Calculated properties

* chlorinated m-HfO<sub>2</sub>(-111) with 9.2 Cl/nm², ligand transfer Cl* + CH3COOH → CH3COO* + HCl, which hands CH3COO to a top Hf atom (originally bonded to 4 O and 3 Cl), 1.31 nm² cell: ωB97M-V//r2SCAN+rVV10 (remark: r2SCAN+rVV10 missed its lab check on barriers; includes the strain of a crowded layer) barrier height measured from the adsorbed state 1.51 eV, apparent activation barrier relative to the separated reactants 0.84 eV, overall barrier including desorption (largest rise from any state to a later one) 1.51 eV
* NH<sub>2</sub>/NH-terminated amorphous Si<sub>3</sub>N<sub>4</sub> (4.3 NH<sub>2</sub>/nm², 4.3 NH/nm²), reaction NH2* + benzotriazole → C6H4N3* + NH3, 1.16 nm² cell: optB88-vdW//r2SCAN+rVV10 (remark: not checked against measurements; its edge-sharing tetrahedra may be unusually reactive; one patch of a glass that a learned potential made; the slab has a lower form) ΔE, separated reactants → adsorbed products -0.84 eV, reaction energy from the separated reactants to the separated products -0.30 eV, reaction energy for desorption of the gaseous product 0.54 eV
* reaction Al(Me-amd)(CH3)2* → Al(Me-amd)(CH3)* + CH3* on Cu(111), Me-amd: N,N'-dimethylacetamidinate: RPBE//rev-vdW-DF2 (remark: this method puts whole depositions too far uphill) reaction energy with each species adsorbed separately -0.40 eV
* gaseous OsO2⁺, doublet, cation of: osmium dioxide: PBE0-D3(BJ)//ωB97X-D3(BJ) electronic spin-state splitting E<sub>quartet</sub> − E<sub>doublet</sub> 0.12 eV
* B1 magnesium monoxide, cadmium at the magnesium position (CdMg), neutral, 1e20 defects/cm³: PBEsol (partly with r2SCAN force constants) + T-matrix and Boltzmann transport (remark: the same calculation in r2SCAN missed its lab check) relative reduction in κ<sub>ph</sub> (300 K) 24 %, excess thermal resistivity at 300 K 5.8 m K/kW
* CH<sub>2</sub>C(O)O adsorbed on the Rh (111) facet: optB88-vdW//rev-vdW-DF2 (remark: the same calculation in rev-vdW-DF2 missed its lab check) reaction energy to form it from the gases CH<sub>4</sub>, H<sub>2</sub>O and H<sub>2</sub> 2.20 eV
* a 2-atom Mo cluster on α-cristobalite SiO2(101) with 4.9 Cl per nm², lowest form found, unreacted with the surface: r2SCAN+rVV10 (remark: this method missed its lab check; rests on an intact structure that is metastable against reacting with the surface) per-atom dissociation energy of the supported cluster into isolated adatoms 1.26 eV, detachment energy of one atom to an isolated adatom 2.52 eV, E<sub>f</sub>/atom, referenced to the bulk metal 4.49 eV, energy released per atom on forming the adsorbed cluster from free gas-phase atoms (positive if exothermic) 1.50 eV
* bare W(110) surface, reaction [C5H7O2]* + Hf(OtBu)4 → OtBu* + [C5H7O2]Hf(OtBu)3* (Hf(OtBu)4 = tetrakis(tert-butoxo)hafnium) at a full inhibitor layer of acetylacetone (enol) (bound by Hacac → C5H7O2* + ½ H2; 2.7 per nm²), 1.48 nm² cell, gas at 10 Pa: transition-state theory on r2SCAN+rVV10 (remark: not checked against measurements; from a constrained structure, not a true saddle; with estimated vibrations) log10(A / s⁻¹) for the reaction from the adsorbed state at 250 °C 9.7, log10[k(250 °C)/s⁻¹] for the adsorbed precursor state reacting -41.7
* the reaction SiH2F* → SiHF* + H* on Si-terminated C49-TiSi2(021) (axes a < c < b): r2SCAN+rVV10//rev-vdW-DF2 (remark: the same calculation in rev-vdW-DF2 missed its lab check; the surface itself rearranges) barrier height from the adsorbed reactant to the transition state 0.44 eV
* 4H-carborundum, phosphorus at the carbon position next to a carbon vacancy defect (PC–VC), 4H polytype, charge +2, spin 1/2, on the quasi-cubic site of C and the quasi-cubic site of C, about C1 symmetry, nucleus: C with 4 Si at 1.87 to 1.89 Å, 4.96 Å from the atom with the most spin, mean of 2 alike: DD-PBE0 on HSE06 geometries isotropic HFCC for ¹³C 18.6 MHz, b(¹³C) (where A∥ = a + 2b) 3.04 MHz, net spin within the atom's Voronoi cell 0.030 electrons
* amorphous In-Ga-Zn oxide (In:Ga:Zn = 3:1:2), In atom (with a share of the trapped electrons; neighbours O at 2.14, 2.15, 2.19, 2.25 and 2.41 Å; nearest metal In at 2.85 Å; 1.7 Å from the defect) at an O vacancy (charge 0; the missing O was bonded to 2 In, 1 Ga and 1 Zn; nearest metals In at 1.5 Å, In at 1.7 Å, Ga at 2.3 Å, Zn at 2.9 Å and Ga at 3.4 Å): LAK on r2SCAN geometries (remark: such values missed their lab check, which had only other elements; a learned potential made the glass; includes a lasting rearrangement of the glass) ¹¹⁵In nuclear quadrupole coupling constant (C_Q) -134 MHz, η<sub>Q</sub> 0.64
* slab model of the monoclinic ZrO<sub>2</sub> (110) surface (P21/c, free-standing, 8 cation layers), with 3 HF taken up on each face per 39 Å² cell: LDA on r2SCAN+rVV10 geometries (remark: not checked against measurements; sensitive to the arrangement of H) absolute difference in E<sub>vac</sub> between the top and bottom surfaces 0.00 eV
* amorphous InGaZnO4, O atom (neighbours Ga at 1.86 Å (which has 4 O), Zn at 1.97 Å (3 O), In at 2.06 Å (5 O); 2.23 Å from the defect) at an O vacancy (charge 0; the missing O was bonded to 2 Ga and 1 Zn; nearest metals In at 2.1 Å, Zn at 2.1 Å, Ga at 2.2 Å, Ga at 2.9 Å and In at 3.2 Å): r2SCAN with a full core hole (remark: such values missed their lab check; a learned potential made the glass) defect-induced shift of the same atom's O K-edge onset 0.16 eV, O K-edge XANES centroid shift (same atom, with defect minus without) -0.28 eV
* cubic iridium (space group Fm-3m), O<sub>i</sub> migration, at the highest saddle for diffusion in three dimensions, O next to 6 Ir: r²SCAN (remark: rough, from a coarse k-mesh) trace of the relaxation volume tensor 12.8 Å³
* HCOOH on a-Al<sub>2</sub>O<sub>3</sub> with 7.2 F per nm², coverage 0.90 per nm², intact: r2SCAN+rVV10 (remark: one small patch, and a learned potential made the glass; the surface is metastable, as it has a lower form) adsorbate net charge from Bader analysis 0.00 e, adsorption-induced vacuum level shift -0.97 eV
* monoclinic HfO<sub>2</sub>, space group P21/c, doped with strontium (6.25% of cation sites) and containing 3.12% compensating oxygen vacancies, clamped to the polar phase's (001) plane at +2% biaxial strain, in its own lowest orientation, one quasi-random Hf30Sr2O62 cell: r²SCAN (remark: not checked against measurements) mean static dielectric constant at fixed strain 18.1, static permittivity normal to the film at fixed strain, with its long axis in the film's plane and its twofold axis in the film's plane 19.7, ε<sub>∞</sub> (mean) 4.42, lowest principal static dielectric constant at constant strain 15.7, ε<sub>2</sub>^S (static, ε<sub>1</sub>^S ≤ ε<sub>2</sub>^S ≤ ε<sub>3</sub>^S, principal values) 18.6, highest principal static k value at fixed strain 19.9